SrMg6Ga2 (P4/mmm), neutral magnesium vacancy (V_Mg) (site 3 of 3), simulation box of 36 atoms / DFT-LDA / electronic DOS in a window of about ±0.4 eV centered on the Fermi energy 0.432 states/eV per atom
Co2NiAu6Ga6 (R3) / r2SCAN meta-GGA / ρ 11.89 g/cm³ / avg. NN distance rNN 2.467 angstrom / cell parameter a 7.356 angstrom / lattice constant c 15.88 angstrom / average distance between Co and its 8 nearest neighbours 2.548 angstrom / average distance between Ni and its 8 nearest neighbours 2.613 angstrom
In6P4AsSb (P3m1), neutral indium vacancy (V_In) (site 1 of 6), simulation box of 36 atoms / DFT (PBEsol) (remark: doubtful: the moment doesn't fit the electron count, so bands are partly filled on this k-mesh) / total spin moment per cell 1.532 μ_B / max. atomic spin moment ms 0.253 μ_B
(11-20) TaFeGe surface (P63mc), thickness t = 8.1 Å / HSEsol (remark: doubtful: it includes the strain energy of another functional's geometry) / γ_surf 1.88 J m-2
(100) TaCo3 surface (I4/mmm), thickness t = 9.0 Å / DFT (PBEsol) / avg. NN distance rNN 2.492 angstrom / film thickness (nucleus to nucleus) 7.203 angstrom / shortest interatomic distance d_min 2.436 angstrom
ZrTi2N4 (Cmcm) / optB88-vdW (remark: doubtful: it includes the strain energy of another functional's geometry) / formation energy per atom -1.81 eV per atom
Pt5InBi (P4/mmm), substitutional cadmium on the bismuth site (Cd_Bi), site fraction 1/4 / optB88-vdW / electronic DOS in a window of about ±0.4 eV centered on the Fermi energy 0.501 states/eV per atom
Zr2Ni4InGa (P-3m1), (11-20) surface, 10.4 Å film / r2SCAN meta-GGA / γ_surf 1.88 J m-2
(001) ScNbB3 surface (Cmcm), thickness t = 10.9 Å / DFT (PBEsol) / electronic DOS in a window of about ±0.2 eV centered on the Fermi energy 0.413 states/eV per atom
Ti2NbPd8 (P-1), substitutional copper on the palladium site (Cu_Pd) (site 1 of 4), site fraction 1/24 / r2SCAN meta-GGA / energy of substitution 0.68 eV
NaFeH3 (P63/mmc), substitutional lithium on the iron site (Li_Fe), site fraction 1/6 / r2SCAN meta-GGA / cell parameter a 5.109 angstrom / lattice constant c 4.626 angstrom / average distance from the dopant site to its 6 nearest neighbors 1.942 angstrom / change in cell volume per atom 3.050 %
PtGe2 (Fm-3m), (311) surface, 9.0 Å film / HSE06 hybrid DFT (remark: doubtful: it includes the strain energy of another functional's geometry) / γ_surf 0.93 J m-2
Zr2MnRh (P4/mmm) / r2SCAN meta-GGA / atomic volume 16.8 Å³/atom
(10-10) CoSnF6 surface (R-3), thickness t = 6.0 Å / r2SCAN meta-GGA / γ_surf 0.59 J m-2
HfZrTaSe6 (R3) / r²SCAN+D3(BJ) / formation energy per atom -1.32 eV per atom
(110) Ti5Mo3 surface (P4/mmm), thickness t = 9.0 Å / DFT (PBEsol) / γ_surf 2.22 J m-2
VCr3 (P4/mmm), substitutional manganese on the vanadium site (Mn_V), site fraction 1/8 / r2SCAN meta-GGA / electronic DOS in a window of about ±0.4 eV centered on the Fermi energy 0.573 states/eV per atom
ZnSnBiSb (Cc) / r2SCAN meta-GGA / atomic volume 33.1 Å³/atom
beta-K2SO4-type Ba2SiO4, substitutional indium on the silicon site (In_Si), site fraction 1/4 / vdW-DF-cx / total spin moment per cell 0.995 μ_B / max. atomic spin moment ms 0.383 μ_B
CaRh3O4 (Pm-3n) / TM / electronic DOS in a window of about ±0.4 eV centered on the Fermi energy 0.885 states/eV per atom
TiTe (P4/nmm), sheet, 1 layer / MS-B86bl (remark: doubtful: it includes the strain energy of another functional's geometry) / formation energy per atom -0.72 eV per atom
Sb2Se2Te (R3m), substitutional arsenic on the antimony site (As_Sb) (next to 3 Se and 3 Te), site fraction 1/14 / MVS / calculated maximum gap around the Fermi energy 0.705 eV / calculated HOMO-LUMO gap 0.705 eV
ScCoPt2 (P4/mmm) / HSE06 hybrid DFT / net magnetic moment μ 0.50 μ_B/atom
CdSnAsSb (R3m), (11-20) surface, 8.9 Å film / optB86b-vdW / electron affinity 4.52 eV